PET-OMat-S (machine-learned potential) gives tetragonal Sc2Au (I4/mmm, #139) a formation enthalpy of -0.5 eV/atom. DFT-PBEsol predicts that Cs2MgCoAg2S4 (C222) has a V/N of 25 A^3/atom. PET-MAD-S 1.6 (machine-learned potential) predicts that triclinic MgPb3TeS2Se (P1, #1) has a V/N of 28 A^3/atom. DFT-PBEsol predicts that orthorhombic BaPb3S4 (Cmmm, #65) (remark: doubtful) has a harmonic mean of the directional hole effective masses of 0.138 m0. optB88-vdW predicts that tetragonal BaCu2O2 (I41/amd, #141) (+2% strain along [100], no Poisson relaxation) has a harmonic mean of the directional hole effective masses of 0.951 m0. DFT-PBEsol gives monoclinic MoP2 (molybdenum diphosphide) (C2/m, #12) a V/N of 14 A^3/atom. DFT-r2SCAN predicts that Np2Rh2Sn (P4/mbm) has a total magnetic moment per atom of 1.4 μB/atom. BEEF-vdW predicts that orthorhombic K2PdO2 (Immm, #71) has a Hill shear modulus of 14.98 GPa, a VRH-averaged elastic modulus E of 40.93 GPa, a polycrystalline Poisson's ratio ν (Hill average) of 0.366, an aggregate compressional wave velocity VP of 4.137 km s⁻¹ and a transverse sound velocity vt of the polycrystalline aggregate of 1.904 km s⁻¹. WC gives tetragonal La2Li3AlPb4 (P-4m2, #115) a theoretical bandgap of 0.0 eV. DFT (LDA) predicts that B1 yttrium nitride has an aggregate compressional wave velocity VP of 7.669 km s⁻¹, a transverse sound velocity vt of the polycrystalline aggregate of 4.693 km s⁻¹ and an elastic Debye temperature θD of 639.0 K. SG4 gives tetragonal LiHg2TlS4 (I-42m, #121) a lowest q = 0 optical phonon frequency ν_opt (minus sign if imaginary) of 29.12 cm^-1. PET-OMAD-S (machine-learned potential) gives orthorhombic SrMoO3 (strontium molybdate(IV)) (Imma, #74) (+1.6% biaxial strain parallel to (001)) an energy relative to the unstrained structure of 5.026 meV atom⁻¹ and a half-trace of the in-plane stress tensor (compression negative) of 4.080 GPa. DFT-r2SCAN gives monoclinic Mg2V3O8 (C2/m, #12) (+3% biaxial strain parallel to (001)) a total magnetic moment per atom of 0.1 μB/atom. DFT-PBEsol predicts that rhombohedral V2WMo2 (R-3m, #166) has a density of states N(E) averaged over approximately EF ± 0.2 eV of 0.576 states/eV per atom, a Hill shear modulus of 101.4 GPa, a VRH-averaged elastic modulus E of 268.8 GPa, an elastic constant C11 of 384.8 GPa, an elastic constant C12 of 181.4 GPa and an elastic constant C13 of 204.5 GPa. DFT-r2SCAN predicts that Cu2CdSiSe2Te2 (C2) (on the lattice of Cu2CdSiS2Te2) has a strong-absorption onset (α = 10 μm⁻¹) of 2.081 eV, a reflectance R at λ = 589 nm of 33.29 %, a n(589 nm) of 3.654, an extinction coefficient k at 589 nm of 0.501, a n(193 nm) of 2.070 and an extinction coefficient k at 193 nm of 2.046. PBEsol+DMFT predicts that trigonal Ru2BiO6 (P-31m, #162) (+1% biaxial strain parallel to (0001)) has a largest lasting magnetic moment of any d shell in the paramagnetic regime of 1.469 μ_B, a maximum short-time (τ = 0) d-shell moment of 2.050 μ_B and a m*/m_band of 3.111. r²SCAN+D3(BJ)-ATM gives Ta3W3Ti2 (Immm) (at 8 GPa) a density of states N(E) averaged over approximately EF ± 0.2 eV of 0.975 states/eV per atom. OFR2 gives tetragonal Y4RuNi3 (I4/mmm, #139) (I4/mmm-type order, 42% pairs of dissimilar atoms) (remark: doubtful: it includes the strain energy of another functional's geometry) a formation enthalpy of -0.3 eV/atom. DFT-PBEsol predicts that Cu4Co8Sn3Si (R-3m) (at 2 GPa) has a relative volume change of -0.967 %. r²SCAN-L gives cubic NpMn2 (Fd-3m, #227) a total magnetic moment per atom of 1.2 μB/atom. In experiments on NpMn2 (cubic Laves phase (MgCu2 type), Fd-3m), the saturation moment per atom is 0.13 μB (magnetization). DFT-r2SCAN gives TiMo2Pt2Al4 (C222) (at 4 GPa) an a-axis length of 4.703 Å, a unit cell dimension b of 8.357 Å, a lattice parameter c of 6.859 Å, a mass density of 9.091 g/cm^3, an average nearest-neighbor distance ⟨dNN⟩ of 2.626 Å and an average Ti-site bond length (10 nearest neighbors) of 2.741 Å. DFT-PBEsol gives monoclinic MgTe2O5 (C2/c, #15) an electron effective mass m* of 0.59 m0. DFT-HSE06 gives hexagonal LaCuSb (P63/mmc, #194) a density of states N(E) averaged over approximately EF ± 0.4 eV of 0.119 states/eV per atom. r²SCAN+D3(BJ) predicts that coronene (C24H12) has a lowest q = 0 optical phonon frequency ν_opt (minus sign if imaginary) of 37.01 cm^-1.